[rev-vdW-DF2] Ge1 Sn1 Te2 (#31): formation energy = -0.16 eV per atom
[PBE+U] C3 Cr1 Eu3 (#176): formation energy = 0.31 eV per atom
[GGA-PBEsol] rock-salt AgI: formation energy = -0.31 eV per atom; vs measured: AgI (phase not stated): formation enthalpy -61.84 kJ/mol (298 K)
[r²SCAN] 3C-SiC (#216) (remark: doubtful: it includes the strain energy of another functional's geometry): formation energy = -0.36 eV per atom; vs measured: formation enthalpy -65.3 kJ/mol (β, cubic, 298 K)
[optB88-vdW] eta-Cu2In (remark: doubtful: it includes the strain energy of another functional's geometry): formation energy = 0.10 eV per atom; vs measured: formation enthalpy -24 kJ/mol (η)
[r²SCAN] S6 Ti1 Zr2 (#164) (remark: doubtful: it includes the strain energy of another functional's geometry): formation energy = -1.36 eV per atom
[GGA-PBEsol] O6 Re1 W1 (#123) (remark: doubtful): formation energy = -1.92 eV per atom
[RPBE] Mg1 O3 Si1 (#161) (remark: doubtful: it includes the strain energy of another functional's geometry): formation energy = -2.36 eV per atom; vs measured: Mg1 O3 Si1 (enstatite, Pbca): formation enthalpy -1549 kJ/mol (298 K)
[r²SCAN] C5 Si4 Sn1 (#156) (remark: doubtful: it includes the strain energy of another functional's geometry): formation energy = -0.02 eV per atom
[r²SCAN] Hf1 O4 Sn1 (#115): formation energy = -2.83 eV per atom
[SevenNet-0 (machine-learned potential)] Ba1 Ca1 (#221): formation energy = -0.02 eV per atom
[GGA-PBEsol] Mg3 Se1 Te2 (#187): formation energy = -0.87 eV per atom
[PET-OMat-S (machine-learned potential)] Co1 Hf1 Ni1 Ru1 (#216): formation energy = -0.13 eV per atom
[MS2] Al1 As3 Ga1 In1 (#44) (remark: doubtful: it includes the strain energy of another functional's geometry): formation energy = -0.37 eV per atom
[PET-OMat-S (machine-learned potential)] LiLaCdAs2 (Pmmm): formation energy = -0.75 eV per atom
[GGA-PBE] Ag2HfWS6 (R3): formation energy = -0.50 eV per atom
[LDA] Al1 Ga1 In1 P3 (#8), 57% unlike-species pairs, Cm ordering (remark: doubtful: it includes the strain energy of another functional's geometry): formation energy = -0.38 eV per atom
[PET-MAD-S 1.6 (machine-learned potential)] Cl1 K2 N1 (#187): formation energy = -1.11 eV per atom
[r²SCAN] ZnInGe (F-43m): formation energy = 0.20 eV per atom
[GGA-PBE] Pb2ZrSnO6 (Pmm2) (remark: doubtful: it includes the strain energy of another functional's geometry): formation energy = -1.85 eV per atom
[rVV10] GaB3N2P2 (P-6m2) (remark: doubtful: it includes the strain energy of another functional's geometry): formation energy = 0.11 eV per atom
[SevenNet-l3i5 (machine-learned potential)] C3 Nb2 Ta1 (#38): formation energy = -0.15 eV per atom
[rSCAN] Se5 Ta2 (#65) (remark: doubtful: it includes the strain energy of another functional's geometry): formation energy = -0.48 eV per atom
[SCAN] Ag2CuSn (P3m1) (remark: doubtful: it includes the strain energy of another functional's geometry): formation energy = 0.20 eV per atom